DFT results

| Formula | System | Theory | Remark | Result |
|---|---|---|---|---|
| adsorbed palladium cluster of 4 atoms on clean ZrN(100) | lowest-energy isomer identified, without surface reaction | r2SCAN+rVV10 | this method missed its lab check; the program warned about an electronic state | binding energy per atom against isolated adatoms (positive if bound) 0.42 eV; energy to detach one atom as an isolated adatom 0.78 eV; binding energy per atom against free atoms (positive if bound) 3.89 eV; energy to split into adsorbed clusters of 2 and 2 atoms 0.69 eV |
| adsorbed zinc cluster of 5 atoms on clean MgO(100) | lowest-energy isomer identified, without surface reaction | rev-vdW-DF2 | the same calculation in r2SCAN+rVV10 missed its lab check; a larger cell may hold a lower, longer shape | binding energy per atom against isolated adatoms (positive if bound) 0.16 eV; energy to detach one atom as an isolated adatom 0.16 eV; energy per atom relative to the bulk metal 0.78 eV; binding energy per atom against free atoms (positive if bound) 0.32 eV; energy to split into adsorbed clusters of 3 and 2 atoms 0.49 eV |